| Crystal | Space group | System | Theory | Remark | Result |
|---|---|---|---|---|---|
| Hf3Te4 | C2/m | (20-1) surface | r2SCAN | - | adsorption energy of intact H2O (r²SCAN) -0.71 eV |
| YRu2Si2 | I4/mmm | - | r2SCAN | - | formation energy per atom -0.97 eV/atom |
| Fe5Al6 (0 1 1) surface | Immm | - | r2SCAN | - | specific surface energy 1.92 J/m2 |
| Zr3Si | P42/n | - | r2SCAN, Reuss's bound at 300 K | - | r2SCAN Reuss-averaged bulk modulus at room temperature 114.9 GPa |
| AgHg8Cd7Se8S8 | P1 | - | r2SCAN+rVV10 | - | bulk elastic modulus 57 GPa |
| CaLa3O4Se3 | Amm2 | - | r2SCAN | - | theoretical density 5.48 g/cm³; energy relative to competing phases 43 meV atom⁻¹; energy of cohesion 5.88 eV/atom; electronic density of states at the Fermi level N(E_F) 0.13 per eV per atom |
| NaCa8SmTi10Si10O50 | P1 | (010) surface | r2SCAN | may be polar | specific surface energy 1.45 J/m2 |
| LaNi6Ge4 | P-6m2 | (30-31) surface, no spin | r2SCAN | - | specific surface energy 1.38 J/m2 |
| InZr3N2 (0001) surface | P63/mmc | - | RPA, on RPBE's structures | - | ΔE_ads of CO at the RPA level -3.13 eV |
| GdBiTe3 | R3m | - | r2SCAN+rVV10 | - | electron effective mass m* 0.90 m_0 |
| TiTa3B4 | Pmm2 | - | r2SCAN | - | net magnetic moment μ 0.00 μB per atom |
| ordered GaSb0.125P0.875 | F-43m | - | r2SCAN | - | net magnetic moment μ 0.00 μB per atom |